Computed values

At the r²SCAN+rVV10 level, C8H16Au2N8Pt in P-1 shows a C44 of 5.9 GPa, a C55 of 7.5 GPa, a C66 of 9.4 GPa, a C14 of 4.0 GPa, a C15 of 5.0 GPa and a C16 of 5.2 GPa.
According to r2SCAN, HfAgB in Cmcm has a C44 of 106 GPa, a C55 of 167 GPa and a C66 of 129 GPa.
According to r²SCAN+rVV10, Y6SnTe3S2 in C2/m has a C11 of 126 GPa, a C12 of 37.1 GPa, a C13 of 53.2 GPa, a C22 of 127 GPa, a C23 of 51.9 GPa and a C33 of 114 GPa.
According to r2SCAN, GaCrS₃ in Pnma has a C11 of 54.6 GPa, a C12 of 20.7 GPa, a C13 of 36.6 GPa, a C22 of 131 GPa, a C23 of 16.8 GPa and a C33 of 66.3 GPa.
At the r²SCAN+U+rVV10 level, FeH₁₀C₈O₁₂ in P-1 shows a C11 of 81.7 GPa, a C12 of 46.2 GPa, a C13 of 22.4 GPa, a C22 of 70.0 GPa, a C23 of 31.8 GPa and a C33 of 56.5 GPa.
According to r²SCAN+rVV10, Ag₂VF₈ in C2/m has a C44 of 4.9 GPa, a C55 of 16.1 GPa, a C66 of 0.4 GPa, a C15 of -9.0 GPa, a C25 of 0.3 GPa and a C35 of -27.9 GPa.
At the r²SCAN+U level, Sr3MnTi2O9 in P-3m1 shows a C11 of 356 GPa, a C12 of 107 GPa, a C13 of 104 GPa, a C33 of 357 GPa, a C44 of 122 GPa and a C14 of 3.0 GPa.
At the r2SCAN level, Nb₂V₃Ru in R-3m shows a C11 of 315 GPa, a C12 of 154 GPa, a C13 of 176 GPa, a C33 of 347 GPa, a C44 of 83.9 GPa and a C14 of 9.1 GPa.